First-principles data

α-cristobalite SiO2(101) with 4.9 single silanols per nm², S atom (in C2H5S; bonded to C, and to Si of the surface; accepting an H bond from O) of the adsorbed product of the step OH* + EtSH → SEt* + H2O, coverage 0.61 per nm² by HSE06 ΔSCF on r2SCAN+rVV10 geometries (remark: not checked against measurements; the product may have lower forms) → S 2p3/2 BE shift from S bonded to H and C in ethyl mercaptan vapor -0.64 eV
OBO on Ir(211) by optB88-vdW//rev-vdW-DF2 (remark: the same calculation in rev-vdW-DF2 missed its lab check) → reaction energy to form it from the gases H2O, BH3 and H2 -3.14 eV
In-Ga-Zn oxide (amorphous, 1:2:1 metal atomic ratio), O atom (bonded to 1 In, 1 Ga and 2 Zn; 3.45 Å from the defect) at interstitial H (charge -1; as H on metal; nearest metals Ga at 1.7 Å, Zn at 1.7 Å, Ga at 2.5 Å, Zn at 2.7 Å and Ga at 3.0 Å) by r²SCAN (remark: not checked against measurements; a learned potential made the glass; usually not the lowest form at this charge; includes a lasting rearrangement of the glass; without the cell's charged background, about 0.2 eV higher per unit of positive charge; with the core hole its sign may differ) → initial-state ΔBE(O 1s) vs. the O mean in the defect-free film 0.12 eV, initial-state ΔBE(O 1s) vs. the same atom without the defect -0.01 eV
interface model 4 of SiO2 on Si(001), Si dangling bond (backed by three Si, a centre of the Pb family) near the interface, 1.3 Å from interface 1 on the Si side by HSE (remark: one site in one model; this method missed its lab check) → isotropic HFCC (29Si) of the atom with the largest spin population, charge state 0 -253.5 MHz
As-doped SnO2 (P42/mnm, 6.25% of Sn sites substituted, 1.7×10²¹ cm⁻³), periodic dopants in the neutral charge state, lattice vectors of the r2SCAN-relaxed undoped host, spin-orbit effects omitted by r²SCAN (remark: the same calculation in HSE06 missed its lab check) → optical bandgap increase with E_F raised rigidly in the undoped host bands to give the same electron count 1.818 eV, optical effective mass for the same electron doping modeled by a rigid Fermi-level shift in the undoped host 0.454 m_e, bare plasma frequency ω_p of the pristine host under rigid-band n-type doping to the same carrier density 2.29 eV
free-standing HfO2 slab (parent phase: polar orthorhombic Pca21, orientation: (001), cation layers: 6), c-axis polarization, 1×2 cell (52 Å²) containing 1 O vacancy and 2 In in place of Hf, the dopants in the outermost cation plane on the P+ side, with 2 OH⁻ adsorbed on P+ and 2 H⁺ on P− by r2SCAN+rVV10 (remark: not checked against measurements; includes a lasting rearrangement of the host; sensitive to the arrangement of H; the k-mesh can miss a band edge) → ionization potential of the positively poled surface 7.45 eV, ionization potential of the negatively polarized surface 5.68 eV, EA (positive polar face) 4.08 eV, electron affinity E_vac − E_C on the side with negative bound polarization charge 2.30 eV, calculated electronic band gap (counting any surface states) 3.37 eV
single Nb adatom on monolayer MoS2 by transition-state theory on PBEsol with r2SCAN+rVV10's prefactor (remark: the same calculation in r2SCAN+rVV10 missed its lab check on barriers) → k_hop per path along the easiest direction (T = 25 °C) 0.021 s⁻¹, k_hop per path along the easiest direction (T = 100 °C) 17 s⁻¹, k_hop per path along the easiest direction (T = 250 °C) 35000 s⁻¹, k_hop per path along the easiest direction (T = 400 °C) 2.5e+06 s⁻¹
InGaZnO4 [P2/m], (N_O–Al_Ga) defect complex, Ga and Zn ordered in rows, charge +2, spin 1/2, on the O site with 2 Ga and 2 Zn at a mean 1.99 Å, about Cs symmetry, nucleus: Zn with 3 O at 1.97 to 1.98 Å and 1 N at 2.12 Å, 2.12 Å from the atom with the most spin, mean of 2 alike by DD-PBE0 on HSE06 geometries → ⁶⁷Zn quadrupolar coupling constant C_Q 17.2 MHz, N↑ − N↓ in the atom's Voronoi cell 0.035 electrons
t-HfO2:Dy (P42/nmc) with 18.8% Dy on the cation sublattice and 4.69% charge-compensating V_O on the O sublattice, zero external stress, random alloy modelled by one Hf26Dy6O61 SQS by LDA (remark: not checked against measurements; the tetragonal cell is distorted, and is tetragonal only on average; nearer to cubic than to tetragonal) → ε_∞ (mean) 5.03
gaseous FeBr2(CO)⁺, sextet, cation of: dibromo(carbonyl)iron by ωB97X-D3(BJ) → distance from the iron centre to a ligand bromine atom 2.200 Å, distance between Fe and C 2.222 Å, ∠Br–Fe–Br 130 deg, Br–Fe–C angle 115 deg
In-Ga-Zn oxide (amorphous, 10:1:1 metal atomic ratio), O atom (bonded to 4 In; 3.57 Å from the defect) at an O vacancy (charge +2; the missing O was bonded to 4 In; nearest metals In at 2.3 Å, In at 2.4 Å, In at 2.4 Å, In at 2.8 Å and In at 3.4 Å) by r²SCAN (remark: such values missed their lab check; a learned potential made the glass) → ¹⁷O quadrupole coupling C_Q (eQV_zz/h) 1.94 MHz, quadrupole asymmetry parameter η 0.75
wurtzite AlN, Li_Al center, most stable geometry for each charge state by HSE (remark: not checked against measurements) → algebraically smallest eigenvalue of P_ij, the elastic dipole tensor, in the -1 charge state with E_F at the valence-band edge (positive if the crystal expands) -4.4 eV, intermediate principal component of the defect elastic dipole in charge state -1, Fermi energy at the valence-band maximum, positive for a defect that expands the host 10.4 eV, largest eigenvalue of the defect force-dipole tensor at charge -1, with the Fermi level at the valence band edge (positive when the defect expands the lattice) 10.4 eV
the reaction Mo(CH2CHCH2)Cp(CO)2* → MoCp(CO)2* + CH2CHCH2* on Mo(110) by RPBE//rev-vdW-DF2 (remark: this method puts whole depositions too far uphill) → energy of reaction with all species adsorbed separately -1.49 eV
oxidation of the Ge–Si bond in the SiGe cluster model Ge(GeH3)2(OH)-SiH3 by HO2⁻ in water, multistep oxidation in 1 M etchant with 3 extra explicit solvent waters by r2SCAN-D4/SMD//B3LYP-D4 (remark: this method missed its lab check; a lower path may exist; ωB97M-V's barriers for Ge and SiGe are far above those from measured etch rates) → ΔG‡(25 °C, largest rise from reactants or any earlier minimum) 23.3 kJ/mol, per-bond log10 TST rate (rate in s⁻¹) for 1 M etchant at T = 25 °C 8.7
NH2/H-terminated Si(100)-(2×1) (one of each per dimer, all NH2 on the same side of the dimer row), C atom (in C3H9Si; bonded to 3 H and Si; one of 3 alike) of the adsorbed product of the step N-H* + SiMe3(NMe2) → N-SiMe3* + HNMe2, adsorbed at a surface density of 0.85 × 10¹⁴ per cm² by r2SCAN+rVV10 (remark: the product may have lower forms) → d(C–H) 1.09 Å, d(C–Si) 1.87 Å, height above the topmost non-hydrogen atom of the adsorbate-free surface 2.8 Å
clean Ru(0001) surface, reaction Ti(NMe2)4 → C8H23N4Ti* + H* (by C-H scission; Ti(NMe2)4 = tetrakis(dimethylamido)titanium) at a full inhibitor layer of (dimethylamino)trimethylsilane (bound by SiMe3(NMe2) → SiC5H14N* + ½ H2; 1.9 per nm²), less one molecule per cell,, in-plane cell area 1.57 nm² by r2SCAN+rVV10 (remark: an unconfirmed saddle; the inhibitors move aside, over an unknown barrier) → transition-state C–H distance (reacting atoms) 1.51 Å, transition-state H–Ru distance (reacting atoms) 1.68 Å, transition-state C–Ru distance (reacting atoms) 2.29 Å
the gas-phase dissociative electron attachment e⁻ + Ge(O)H → GeH⁻ + O by B2GP-PLYP-D3(BJ)//ωB97X-D3(BJ) (remark: not checked against measurements) → thermochemical threshold at 0 K 3.38 eV
gaseous NbF5(NH3), name: amminepentafluoroniobium by ωB97X-D3(BJ) → θ_max(F–Nb–N) 179 deg
gaseous MnBr(CO)3⁻, anion of: bromotricarbonylmanganese by ωB97M-V//ωB97X-D3(BJ) → ground-state 2S + 1 value 2
aqueous conversion of [B(C6H4O2)(OH)2]⁻ (tetrahedral, singlet, ligand bound by 2 phenolic O) to [B(C6H5O2)(OH)3]⁻ (tetrahedral, singlet, ligand bound by 1 phenolic O, protonated at phenolic O), balanced by liquid water; ligand, in any protonation state: catecholate by PBE0-D3(BJ)/SMD//B3LYP-D4 with no outer waters (remark: not checked against measurements) → standard Gibbs energy difference (products − reactants) at 25 °C 30.9 kJ/mol
β-Ga2O3 [C2/m], vacancy of O, on the O site with 3 Ga neighbours at a mean 1.87 Å, net spin 1 μB at charge +1 and 0 μB at charge 0, in a metastable form at charge +1 by DD-r2SCAN (remark: one charge is never the lowest (negative U); such values missed their lab check) → vertical PL energy, conduction band electron captured by the defect at q = +1 1.24 eV, vertical photoionization energy for electron emission from charge state 0 4.10 eV
180° polarization domain wall on (10-10) in wurtzite-structure Ga0.833In0.167N, zigzag inversion domain wall IDB*, one random distribution of the alloying elements, 216 sites in the model by r2SCAN+rVV10 → mean Ga bond length inside a domain 1.954 Å, mean In bond length inside a domain 2.120 Å, average length of the bonds formed by Ga at the domain boundary 1.948 Å, average length of the bonds formed by In at the domain boundary 2.119 Å
gas-phase reaction cyclo[C(C(CH3)2)CHCHC(CH2)CHCH] → cyclo[C(C(CH2)(CH3))CHCHC(CH2)CHCH] + H by a collision-limit estimate on PBE0-D3(BJ) with Lindemann falloff (remark: not checked against measurements) → lg(k_upper / s⁻¹) at 300 °C, 100 Pa of N2 -7.7
beta-Si3N4, (H_i–Ge_Si) defect complex, charge 0, spin 1/2, about Cs symmetry, nucleus: Si with 4 N at 1.71 to 1.74 Å, 2.91 Å from the atom with the most spin, mean of 2 alike by DD-PBE0 on HSE06 geometries (remark: this charge is never the stable one) → N↑ − N↓ in the atom's Voronoi cell 0.001 electrons